First-principles data

With r2SCAN+rVV10, we obtain for rhombohedral lithium protactinium oxide LiPaO3 (R-3m) a D_calc of 7.72 g cm⁻³, a ΔE vs. competing phases of 25 meV per atom and a cohesive energy (E_coh) of 6.83 eV/atom.
Calculations on hexagonal vanadium rhenium carbide VRe4C3 (P-6m2) with DFT-r2SCAN yield a bulk elastic modulus of 390 GPa.
Calculations on monoclinic lanthanum tungsten molybdenum nitride La2WMoN6 (C2) with DFT-r2SCAN yield a net magnetic moment μ of 0.00 μB per atom.
With DFT-r2SCAN, we obtain for tetragonal potassium zinc tin oxide K2ZnSnO4(100) surface (I-4) an E_ads of H2O (r2SCAN) of -0.97 eV.